Simulation summary

Compound & Symmetry & Case & Method & Remark & Result \\
\hline
rutile SnO2 & - & chromium substitutional on tin (CrSn), charge +2, spin 1, about C2v symmetry, nucleus: O with 1 Cr at 1.88 Å and 2 Sn at 2.13 to 2.16 Å, 1.88 Å from the atom with the most spin, mean of 4 alike & DD-PBE0 on HSE06 geometries & the sign means little, as η is near 1 & ¹⁷O NQCC 4.12 MHz \\
rocksalt MgO & - & nitrogen-sodium pair (NO–NaMg), charge +1, spin 1/2, about Cs symmetry, nucleus: O with 6 Mg at 2.09 to 2.15 Å, 2.71 Å from the atom with the most spin, mean of 2 alike & HSE06 hybrid DFT & this charge is never the stable one; the sign means little, as η is near 1 & ¹⁷O NQCC -0.79 MHz; quadrupolar asymmetry parameter η_Q 0.98 \\
HfO2 & Pca21 & magnesium-silicon pair (MgHf–SiHf), charge -3, spin 1/2, about C1 symmetry, nucleus: O with 1 Si at 1.70 Å and 2 Hf at 2.08 to 2.23 Å, 1.7 Å from the atom with the most spin & DD-PBE0 on HSE06 geometries & the electron may be partly the host's own; the sign means little, as η is near 1 & ¹⁷O NQCC -3.62 MHz \\
cubic Y2O3 & Ia-3 & aluminum-aluminum pair (AlY–AlY), charge +1, spin 1/2, on the Y site with 6 O at a mean 2.28 Å and the Y site with 6 O at a mean 2.28 Å, about C1 symmetry, nucleus: O with 1 Al at 1.85 Å and 3 Y at 2.34 to 2.38 Å, 2.48 Å from the atom with the most spin & r2SCAN on HSE06 geometries & a lower, rearranged state exists & ¹⁷O NQCC -1.46 MHz; N↑ − N↓ in the atom's Voronoi cell 0.119 electrons \\